## S2Te3Zn5 [Imm2]
PBEsol results
shear modulus (VRH average): 27.40 GPa
Hill Young's modulus EH: 71.02 GPa
max. Γ phonon freq. (computed cell): 300.1 cm-1
VRH Poisson's ratio: 0.296
polycrystalline longitudinal elastic wave velocity vl: 4.214 km s⁻¹
vt (polycrystal): 2.268 km s⁻¹

## CdHgMgS3 [Imm2]
r2SCAN+D3(BJ)-ATM results
minimum optical phonon frequency ω_min at the Γ point (imaginary modes negative): 31.27 cm-1
average ε∞: 5.602
long-wavelength index of refraction (isotropic average): 2.367

## Br4K2Te [I4/mmm]
PET-MAD-S 1.6 (machine-learned potential) results
remark: without LO-TO splitting
highest optical phonon frequency at Γ: 160 cm-1

## Ba2LuO5Y [P1]
MACE-MPA-0 (machine-learned potential) results
bulk modulus B: 89 GPa

## CoPt3 [Pm-3m], +3.6% shear strain between [110] and [001]
r2SCAN results
remark: without LO-TO splitting
highest optical phonon frequency at Γ: 206 cm-1

## Ba2CuO3 [Immm], +0.75% biaxial strain in the (001) plane
PBEsol results
minimum optical phonon frequency ω_min at the Γ point (imaginary modes negative): 87.51 cm-1

## arsenopyrite-type IrN2, +2.4% biaxial strain in the (010) plane
PBEsol results
remark: without LO-TO splitting
highest optical phonon frequency at Γ: 826 cm-1

## CaF4Hg [P4/mmm]
AK13 results
average ε∞: 2.518
strong optical absorption onset E_onset at 10 μm⁻¹: 4.911 eV
power reflection coefficient at 589 nm: 4.947 %
589 nm refractive index: 1.572
optical constant k at λ = 589 nm: 0.000
193 nm refractive index: 1.703

## CuMgZnZr [F-43m]
HISS results
elastic modulus C44: 75.55 GPa
VRH Poisson's ratio: 0.253
polycrystalline longitudinal elastic wave velocity vl: 5.348 km s⁻¹
vt (polycrystal): 3.074 km s⁻¹
Debye temperature ΘD from the average sound velocity: 396.5 K

## AgAlCu [I4mm]
r2SCAN results
remark: doubtful: it relaxed to a cell whose proportions differ from the given one's by over 8%; without LO-TO splitting
highest optical phonon frequency at Γ: 260 cm-1

## Li2CuBi [F-43m]
BLYP results
density of states within about 0.2 eV of the Fermi energy: 0.051 states/eV per atom

## CsBiSTe [R3m]
PBEsol results
remark: doubtful
hole effective mass mh* harmonically averaged over directions: 0.622 m₀